Calculated properties

crystal & system & theory & remark & result \\
\hline
bare Mo(110) & reaction [C4H10O3P]* + Ru(tmm)(CO)3 → [C4H10O3P]Ru(tmm)(CO)2* + CO (Ru(tmm)(CO)3 = tricarbonyl(trimethylenemethane)ruthenium) at a full inhibitor layer of butylphosphonic acid (bound by BuPO3H2 → PC4H10O3* + ½ H2; 5.9 per nm²), less one molecule per cell,, 1.54 nm² cell, gas at 10 Pa & transition-state theory on r2SCAN+rVV10 & not checked against measurements; from a constrained structure, not a true saddle; the reference layer relaxed to a lower form; with estimated vibrations & Arrhenius activation energy of the reaction from the adsorbed state at 250 °C 5.06 eV; log10 A (s⁻¹), reaction from the adsorbed state, 250 °C 10.8; log10 of the first-order rate constant for reaction of the adsorbed species, in s⁻¹, at 250 °C -38.0; log10 of the reaction probability per surface collision at 250 °C -52.8 \\
W native oxide, modeled as a-WO3 with 4.1 OH/nm² & reaction O-H* + MoO2Cl2 → O-MoO2Cl* + HCl at a full inhibitor layer of (dimethylamino)trimethylsilane (bound by SiMe3(NMe2) + H* → SiC3H9* + C2H7N; 2.7 per nm²), 1.46 nm² slab cell, gas phase at 10 Pa & transition-state theory on optB88-vdW//r2SCAN+rVV10 & not checked against measurements; from a constrained structure, not a true saddle; one patch of a glass that a learned potential made; the products lie above the transition state; with estimated vibrations & Arrhenius activation energy of the reaction from the adsorbed state at 400 °C 1.39 eV; log10 of the first-order rate constant for reaction of the adsorbed species, in s⁻¹, at 400 °C 1.4; log10 of the reaction probability per surface collision at 400 °C -12.5 \\
Si(100)-(2×1), with one H on each dimer atom & reaction Si-H* + SnCl4 → Si-Cl* + SnHCl3, 1.18 nm² cell, gas at 10 Pa & transition-state theory on rev-vdW-DF2//r2SCAN+rVV10 & this method missed its lab check on sticking probabilities & Arrhenius activation energy of the reaction from the adsorbed state at 250 °C 0.86 eV; log10 of the first-order rate constant for reaction of the adsorbed species, in s⁻¹, at 250 °C 4.0; log10 of the reverse rate constant in s⁻¹ at 250 °C 2.4; log10 of the reaction probability per surface collision at 250 °C -9.6 \\
amorphous SiO2 with 4.1 OH/nm² & reaction O-H* + CoCp2 → O-Co(C5H5)* + CpH (CoCp2 = bis(cyclopentadienyl)cobalt) at a full inhibitor layer of (dimethylamino)trimethylsilane (bound by SiMe3(NMe2) + H* → SiC3H9* + C2H7N; 2.8 per nm²), 1.45 nm² slab cell, gas phase at 10 Pa & transition-state theory on optB88-vdW//r2SCAN+rVV10 & not checked against measurements; a higher saddle may lie on the way; from a constrained structure, not a true saddle; one patch of a glass that a learned potential made; the slab has a lower form; with estimated vibrations & Arrhenius activation energy of the reaction from the adsorbed state at 250 °C 2.77 eV; log10 of the first-order rate constant for reaction of the adsorbed species, in s⁻¹, at 250 °C -15.4; log10 of the reaction probability per surface collision at 250 °C -26.1 \\
clean copper (111) surface & reaction SiH2I2 → SiHI2* + H* at a full inhibitor layer of butanethiol (bound by BuSH → C4H9S* + ½ H2; 6.1 per nm²), 1.48 nm² slab cell, gas phase at 10 Pa & transition-state theory on r2SCAN+rVV10 & not checked against measurements; a higher saddle may lie on the way; an unconfirmed saddle; other bonds change too; the inhibitors move aside, over an unknown barrier; with estimated vibrations & Arrhenius activation energy of the reaction from the adsorbed state at 400 °C 2.26 eV; log10 A (s⁻¹), reaction from the adsorbed state, 400 °C 14.2; log10 of the first-order rate constant for reaction of the adsorbed species, in s⁻¹, at 400 °C -2.7; log10 of the reverse rate constant in s⁻¹ at 400 °C 10.2; log10 of the reaction probability per surface collision at 400 °C -18.6 \\
amorphous Al2O3 with 7.2 OH/nm² & reaction [C4H10O3Si]H* + MoO2Cl2 → [C4H10O3Si]MoO2Cl* + HCl at a full inhibitor layer of butyltrihydroxysilane (bound by Si(nBu)(OH)3 + OH* → SiC4H11O3* + H2O; 3.6 per nm²), 1.11 nm² slab cell, gas phase at 10 Pa & transition-state theory on rev-vdW-DF2//r2SCAN+rVV10 & not checked against measurements; an unconfirmed saddle; one patch of a glass that a learned potential made; the slab has a lower form; with estimated vibrations & Arrhenius activation energy of the reaction from the adsorbed state at 400 °C 0.80 eV; log10 of the first-order rate constant for reaction of the adsorbed species, in s⁻¹, at 400 °C 7.2; log10 of the reaction probability per surface collision at 400 °C -6.9 \\
clean ruthenium (0001) surface & reaction phenol → OPh* + H* (by O-H scission), 1.01 nm² slab cell, gas phase at 10 Pa & transition-state theory on rev-vdW-DF2//r2SCAN+rVV10 & this method missed its lab check on sticking probabilities & Arrhenius activation energy of the reaction from the adsorbed state at 250 °C 0.20 eV; log10 of the first-order rate constant for reaction of the adsorbed species, in s⁻¹, at 250 °C 10.8; log10 of the reverse rate constant in s⁻¹ at 250 °C 3.0; log10 of the reaction probability per surface collision at 250 °C 0.0 \\
bare W(110) & reaction HfCp(NMe2)3 → C11H22HfN3* + H* (by C-H scission; HfCp(NMe2)3 = (cyclopentadienyl)tris(dimethylamido)hafnium) at a full inhibitor layer of isopropanol (bound by iPrOH → C3H7O* + ½ H2; 4.0 per nm²), less one molecule per cell,, 1.48 nm² cell, gas at 10 Pa & transition-state theory on rev-vdW-DF2//r2SCAN+rVV10 & not checked against measurements; an unconfirmed saddle; with estimated vibrations & Arrhenius activation energy of the reaction from the adsorbed state at 250 °C 0.93 eV; log10 of the first-order rate constant for reaction of the adsorbed species, in s⁻¹, at 250 °C -0.8; log10 of the reaction probability per surface collision at 250 °C -14.9 \\
amorphous TiO2 with 4.1 OH/nm² & reaction C2H5O* + H2 → EtOH + H* at a full inhibitor layer of ethanol (bound by EtOH + OH* → C2H5O* + H2O; 4.1 per nm²), 1.46 nm² slab cell, gas phase at 10 Pa & transition-state theory on optB88-vdW//r2SCAN+rVV10 & r2SCAN+rVV10 missed its lab check on layers' densities and losses; one patch of a glass that a learned potential made & Arrhenius activation energy of the reaction from the adsorbed state at 250 °C 1.46 eV; log10 of the first-order rate constant for reaction of the adsorbed species, in s⁻¹, at 250 °C -4.1; log10 of the reverse rate constant in s⁻¹ at 250 °C 12.1; log10 of the reaction probability per surface collision at 250 °C -16.6 \\
amorphous Si3N4 with 4.3 NH2 and 4.3 NH per nm² & reaction AsH3 → AsH2* + H* (with the H going to the surface's N, opening one of the surface's Si-N bonds), 1.16 nm² cell, gas at 10 Pa & transition-state theory on optB88-vdW//r2SCAN+rVV10 & r2SCAN+rVV10 missed its lab check on sticking probabilities; its edge-sharing tetrahedra may be unusually reactive; one patch of a glass that a learned potential made; the slab has a lower form & Arrhenius activation energy of the reaction from the adsorbed state at 250 °C 1.13 eV; log10 of the first-order rate constant for reaction of the adsorbed species, in s⁻¹, at 250 °C 1.4; log10 of the reverse rate constant in s⁻¹ at 250 °C 5.1; base-10 logarithm of the per-site forward rate in s⁻¹ at 250 °C, assuming no reverse reaction -6.3 \\
bare TiN(100) & reaction MoCl5 → MoCl4* + Cl* at a full inhibitor layer of bis(dimethylamino)dimethylsilane (bound by SiMe2(NMe2)2 → SiC4H12N* + C2H6N*; 1.1 per nm²), 1.78 nm² cell, gas at 10 Pa & transition-state theory on r2SCAN+rVV10 & not checked against measurements; from a constrained structure, not a true saddle; other bonds change too; with estimated vibrations & Arrhenius activation energy of the reaction from the adsorbed state at 400 °C 0.11 eV; log10 A (s⁻¹), reaction from the adsorbed state, 400 °C 13.2; log10 of the first-order rate constant for reaction of the adsorbed species, in s⁻¹, at 400 °C 12.3; log10 of the reverse rate constant in s⁻¹ at 400 °C 12.2; base-10 logarithm of the per-site forward rate in s⁻¹ at 400 °C, assuming no reverse reaction 4.1 \\
amorphous HfO2 with 6.7 OH per nm² & reaction O-H* + HfI4 → O-HfI3* + HI at a full inhibitor layer of trimethoxy(propyl)silane (bound by Si(nPr)(OMe)3 + H* → SiC5H13O2* + CH4O; 2.5 per nm²), less one molecule per cell,, 1.19 nm² cell, gas at 10 Pa & transition-state theory on ωB97M-V//r2SCAN+rVV10 & not checked against measurements; from a constrained structure, not a true saddle; one patch of a glass that a learned potential made; the constraint may raise the top; the true top may be higher; with estimated vibrations & Arrhenius activation energy of the reaction from the adsorbed state at 250 °C 1.40 eV; log10 of the first-order rate constant for reaction of the adsorbed species, in s⁻¹, at 250 °C -0.4; log10 of the reaction probability per surface collision at 250 °C -2.6 \\